Computed values

harmonic transition-state theory on r2SCAN+rVV10//rev-vdW-DF2 predicts that (CH₃)₂NNH₂(ads) → CH₃N(CH₂)NH₂(ads) + H(ads) on Ru(0001) at a CH₃ precoverage of 5.9 nm⁻² (surface cell area 1.02 nm²) (remark: the same calculation in rev-vdW-DF2 missed its lab check on clean surfaces' barriers; may be too fast, as any rise to the separated fragments isn't counted) has a log10 of the forward rate constant in s⁻¹ (200 °C) of 8.8, a log10 of the forward rate constant in s⁻¹ (300 °C) of 9.3 and a log10 of the forward rate constant in s⁻¹ (400 °C) of 9.7.